Computed values

r2SCAN+rVV10 run on triclinic C8H10F2N6O3 in P-1 finished: effective mass of holes in a direction inclined at 7° to [110] = 11 mₑ, effective mass of holes in a direction inclined at 29° to [1−10] = 15 mₑ, hole effective mass mh* at 17° from the (001) normal = 28 mₑ
DFT (r2SCAN) run on tetragonal AgCu4La5 in P4/mmm finished: theoretical band-gap energy = 0.00 eV
r2SCAN+rVV10 run on cubic perovskite AuCsCl3 finished: CIELAB lightness L* = 36, redness (a*) = 51, b* = 16, metric chroma C*ab = 53
DFT (r2SCAN) run on hexagonal Pu2H3Se in P63/mmc finished: magnetic moment = 1.83 μ_B/atom
DFT (r2SCAN) run on Y2AuSn in Amm2 finished: interband ε2 averaged over 800–2500 nm = 21
DFT (r2SCAN) run on La2MnPd3Ge4 in P-4m2 finished: Pd 4d orbital occupancy per atom = 9.2, occupied Pd 4d band centre relative to EF = -3.62 eV, Ge 4s orbital occupancy per atom = 1.4, occupied Ge 4s band centre relative to EF = -8.69 eV, Ge 4p orbital occupancy per atom = 2.9, occupied Ge 4p band centre relative to EF = -2.94 eV
DFT (r2SCAN) run on tetragonal Pd3MgLa2Si4 in P-4m2 finished: average Bader volume of La = 21.4 Å³, average Bader volume of Mg = 6.0 Å³, average Bader volume of Pd = 21.6 Å³, average Bader volume of Si = 19.1 Å³
DFT (r2SCAN) run on SrMg3Pd in P21/m finished: interband ε2 at 3 eV = 4.8, interband ε2 at 5 eV = 2.2
r2SCAN+U+rVV10 run on monoclinic CrPbCaCl6 in Cc finished: cell volume per atom = 26.9 Å^3/atom
DFT (r2SCAN) run on BaCo2Ge2 in I4/mmm finished: formation energy from the elements = -0.33 eV/atom
DFT (r2SCAN) run on tetragonal CdCa4O5 in I4/m finished: energy above the ground-state hull = 0.0 meV per atom, atomisation energy per atom = 5.20 eV/atom, D_calc = 4.31 g/cm3
DFT (r2SCAN) run on Rh2Pt5Cu2 in C2/m finished: cell volume per atom = 14.2 Å^3/atom
r2SCAN+rVV10 run on rhombohedral Pd3Ag3Te8 in R-3m finished: Ag 4d PDOS at EF (states/eV/Ag atom) = 0.20, Pd 4d PDOS at EF (states/eV/Pd atom) = 0.45, Te 5s PDOS at EF (states/eV/Te atom) = 0.038, Te 5p PDOS at EF (states/eV/Te atom) = 0.87
DFT (r2SCAN) run on cubic ZnCuZrSc in F-43m finished: logarithmic volume derivative of the magnetic moment = 0.20, inverse volume compressibility = 102 GPa
DFT (r2SCAN) run on monoclinic Zn5Ag7 in C2/m finished: interband ε2 at 0.5 eV = 130, interband ε2 at 0.75 eV = 59, interband ε2 at 1 eV = 31, interband ε2 at 1.25 eV = 16, interband ε2 at 1.5 eV = 9.9, interband ε2 at 2 eV = 8.5
r2SCAN+U+rVV10 run on monoclinic PuCu2I8 in C2/m finished: average partial charge on copper by Bader partitioning = 0.35 e, average partial charge on plutonium by Bader partitioning = 1.79 e, average partial charge on iodine by Bader partitioning = -0.31 e